Calculated properties

compound	symmetry	case	functional	remark	result	experiment
Zr4GeSb7	#6	-	r2SCAN	-	RMS Fermi velocity vF,rms 4.58 10⁵ m/s	-
Ba3Fe2WO9	P63mc	-	r2SCAN+U	-	maximum longitudinal piezoelectric coefficient d33 5.5 pC/N; largest e33 over all crystal orientations 0.92 C/m²; max. clamped-film piezoelectric constant e31,f 0.51 C/m²; hydrostatic piezoelectric strain constant 5.3 pC/N; minimum principal strain per unit electric field along the polar axis 1.4 pC/N; highest piezoelectric charge constant in shear 11.3 pC/N	-
Y2In2Se5	#164	-	r2SCAN+rVV10	-	reflectance difference between polarizations at 1550 nm 33 points	-
wolframite InTaO4	P2/c	-	r2SCAN	-	volumetric mass density 8.23 g/cm3; decomposition energy (negative if stable) -58 meV atom⁻¹; cohesive energy of the solid 6.25 eV/atom	-
SrSbO2Cl	#63	-	HSE06 with spin-orbit coupling	-	SOC-included electronic gap at the HSE06 level 4.20 eV; topological energy gap from the HSE06 hybrid functional 0.00 eV	-
ZrCuGe	#62	-	r2SCAN, from the Fermi surface	-	average plasma frequency 3.14 eV	-
InTeS2	#166	-	r2SCAN+rVV10	-	volume per atom 25.2 Å3/atom	-
Hg2CdTe2Se	Cmc21	-	r2SCANh	-	magnetization M 0.00 μB per atom	-
Mo4N3	#139	-	r2SCAN	-	maximum local magnetic moment 0.57 μB; magnetization 0.00 T; absolute spin polarisation at the Fermi level 0.00 %; E(lowest non-FM order) − E(FM) -24 meV per magnetic atom	-
Rb2PbO3	Cmc21	-	r2SCAN	-	lattice thermal conductivity along the a axis at room temperature from the Boltzmann transport equation with r2SCAN 0.91 W/(m K); κL along b at room temperature (r2SCAN, phonon BTE) 0.88 W/(m K); lattice thermal conductivity along the c axis at room temperature (BTE, r2SCAN) 1.67 W/(m K); phonon MFP at 50% of cumulative κL at room temperature from the Boltzmann transport equation with r2SCAN 5.8 nm; direction-averaged phonon thermal conductivity of the isotopically pure crystal at room temperature from the Boltzmann transport equation with r2SCAN 1.16 W/(m K); four-phonon scattering fraction for heat-carrying modes at room temperature from the Boltzmann transport equation with r2SCAN 15.8 %	-
CdSiN2	Pna21	-	r2SCAN	-	κL along the highest-κ direction at room temperature (r2SCAN, BTE) 28.55 W/(m K)	-
Ba3Cr2Se6	#167	-	r2SCAN	with a gain too small to trust	twist rate of the spin spiral 271 ° per nm; pitch length of the magnetic spiral 13 Å; spin-spiral turn angle between the closest neighbors that turn, measured from collinear alignment 60 °	-
Th6MnHg2	P-62m	-	r2SCAN	with spin-orbit coupling	decomposition energy (negative if stable) 46 meV atom⁻¹	-
Ge2Sb2Se5	#164	-	r2SCANh	-	ΔEf -0.19 eV/atom	-
Ca5GeSi2 (112) surface	#140	-	PBEsol	-	work function Φ 2.39 eV	-
Mo2O3 (molybdenum sesquioxide)	#127	-	r2SCAN+rVV10	-	volume per atom 13.2 Å3/atom	-
Zn4Ga2O7	P63/mmc	-	r2SCAN	-	volume per atom 11.2 Å3/atom	-
Cs2Li2TiO4	#2	-	HSE06	-	calculated smallest direct band-gap energy Eg,dir 5.83 eV	-
SrGa2Se2S2	#70	-	r2SCAN+rVV10	-	volumetric mass density 4.30 g/cm3; decomposition energy (negative if stable) -2 meV atom⁻¹; cohesive energy of the solid 4.09 eV/atom	-
AgCuHgSiSe4	#82	-	HSE06	-	calculated energy band gap 0.85 eV	-
Ca2TiRuO6	#14	gap: HSE06, wavelength: 365, period: 100, width: 30, height: 150	Meep, on r2SCAN	-	wire-grid polarizer extinction ratio at 365 nm 12.6 dB; wire grid polarizer transmission (365 nm) 72 %	-
Ca2LaCu6	#191	-	r2SCAN	-	resistivity × mean free path (ρλ) 13.4 10⁻¹⁶ Ω m²; ρ × λ (best axis) 12.4 10⁻¹⁶ Ω m²; ρ0λ along the worst transport axis 16.1 10⁻¹⁶ Ω m²; current spin polarization (I_maj − I_min)/(I_maj + I_min) 0.00 %	-
Sn(SO4)2 (tin(IV) sulfate)	#15	-	r2SCAN+rVV10	-	rigidity modulus 13 GPa; modulus of elasticity 31 GPa	-
Al2SiO5	Pnnm	temperature: 300	r2SCAN	-	κL along the highest-κ direction at room temperature (r2SCAN, BTE) 14.28 W/(m K); direction-averaged phonon thermal conductivity of the isotopically pure crystal at room temperature from the Boltzmann transport equation with r2SCAN 11.80 W/(m K); four-phonon scattering fraction for heat-carrying modes at room temperature from the Boltzmann transport equation with r2SCAN 6.9 %; phonon MFP at 50% of cumulative κL at room temperature from the Boltzmann transport equation with r2SCAN 49.8 nm; lattice thermal conductivity along the a axis at room temperature from the Boltzmann transport equation with r2SCAN 7.91 W/(m K); κL along b at room temperature (r2SCAN, phonon BTE) 12.97 W/(m K)	thermal conductivity = 7.57 W/(m K) (andalusite, polycrystal, 298 K)